Calculated properties

## orthorhombic MgPd2 [Cmcm]
r2SCAN+rVV10 results
magnetic moment: 0.00 μ_B/atom

## rhombohedral SnP2S6 [R3]
r2SCAN+rVV10 results
maximum directional lattice thermal conductivity at 300 K from the Boltzmann transport equation with r2SCAN: 7.57 W/(m K)

## orthorhombic Ti2SnO5 [Pmmn]
HSE06 results
formation energy per atom: -2.60 eV atom⁻¹

## cubic AsTe [Fm-3m]
PBEsol with the coupling to phonons results
Sommerfeld coefficient: 4.42 mJ/(mol K²)